Calculated properties

| compound | system | functional | remark | result |
|---|---|---|---|---|
| a-InGaO (In:Ga = 1:2) | In atom (neighbours O at 2.11, 2.17, 2.23, 2.27 and 2.35 Å; H at 1.85 Å; nearest metal Ga at 3.06 Å; 1.85 Å from the defect) at interstitial H (charge -1; as H on metal; nearest metals In at 1.8 Å, In at 2.0 Å, Ga at 2.7 Å, Ga at 2.9 Å and Ga at 3.0 Å) | r2SCAN ΔSCF | not checked against measurements; a learned potential made the glass; usually not the lowest form at this charge; without the cell's charged background, about 0.2 eV higher per unit of positive charge | In 3d core-level binding energy shift relative to the In average in the defect-free film -0.34 eV |
| gas-phase reaction SiH(CH3)2(OCH3) + CH3OH → SiH(CH3)(OCH3)2 + CH4 | - | transition-state theory with Eckart tunneling on PBE0-D3(BJ)//ωB97X-D3(BJ) | the same calculation in ωB97M-V missed its lab check on rates | log10 k at 100 °C (high-pressure limit, k in cm³ molecule⁻¹ s⁻¹) -35.8; log10 k at 200 °C (high-pressure limit, k in cm³ molecule⁻¹ s⁻¹) -31.5; log10 k at 300 °C (high-pressure limit, k in cm³ molecule⁻¹ s⁻¹) -28.6; log10 k at 400 °C (high-pressure limit, k in cm³ molecule⁻¹ s⁻¹) -26.5 |